Simulation summary

crystal; system; theory; remark; result
(0001) face of alpha-quartz SiO2 bearing 9.7 geminal silanols per square nanometer; "etch step (*O)SiF3 + HBr(g) → *OH + SiBrF3(g) (HBr breaking the last Si-O back bond; once the site has reacted with 1 HF), 1.44 nm² cell"; RPBE//r²SCAN+rVV10; r2SCAN+rVV10 missed its lab check on barriers; "E_act (adsorbed reactants → TS) 1.72 eV; relative TS energy (separated reactants = 0) 1.81 eV; reverse barrier height measured from the adsorbed product state 2.04 eV; ΔE_overall (maximum of later-state minus earlier-state energy, incl. desorption) 1.81 eV"
Si(100)-(2×1) slab fully Cl-capped at the dimers, one Cl per dimer atom; "etch step (*Si)GeCl3 + *Si-Cl → *Si-*Si + GeCl4(g), where the two that stay were already bonded before the step (GeCl4 leaving, with a neighbour's Cl; once the site has reacted with 2 Cl2; Ge in place of the reacting Si atom), 1.18 nm² cell"; r²SCAN+rVV10; "this method missed its lab check on barriers; includes the strain of a crowded layer"; "barrier height above an intermediate 0.39 eV; energy barrier of the back reaction from an intermediate 0.44 eV; max_(i<j) (Ej − Ei) along the reaction path, including desorption 0.39 eV"